Computed values

HISS run on oxygen vacancy with incorporated hydrogen near the interface between amorphous Al2O3 and the amorphous SiO2 beneath it, 2.6 Å into the a-Al2O3 from interface 1 (remark: one site in one model; a metastable level in HSE06; the passivant doesn't stay bonded at the defect; includes a wider rearrangement of the stack; its depth differs with its charge; the same calculation in HSE06 missed its lab check) finished: E(+3/+2) − EV, with EV of amorphous Al2O3 = 5.31 eV
hybrid DFT (HSE06) run on O interstitial near the amorphous Al2O3/amorphous InGaZnO4 interface, 5.0 Å from interface 2 in a-Al2O3, bonded to 1 O for q = +2 and to 3 Al for q = -2 (remark: one site in one model; a metastable level; not converged with the cell's size; its depth differs with its charge; this method missed its lab check) finished: E(-1/-2) − EV, with EV of amorphous Al2O3 = 1.55 eV, Ec − E(-1/-2), amorphous Al2O3 = 3.89 eV
hybrid DFT (HSE06) run on O vacancy near the o-Hf0.5Zr0.5O2(100)/a-Al2O3 interface, site bonded to 2 Hf and 1 Zr, 2.1 Å on the orthorhombic Hf0.5Zr0.5O2 side of interface 1 (remark: one site in one model; a metastable level; this method missed its lab check) finished: E(-1/-2) − EV, with EV of amorphous Al2O3 = 4.86 eV, Ec − E(-1/-2), amorphous Al2O3 = 0.58 eV